WMoTe4, sheet by SevenNet-l3i5 (machine-learned potential) → enthalpy of formation -0.22 eV atom⁻¹
ordered Hf0.75Ti0.25C (Pmmm, no. 47), +2% equibiaxial strain in (001) by DFT (PBEsol) → average volume per atom 12.0 Å³ per atom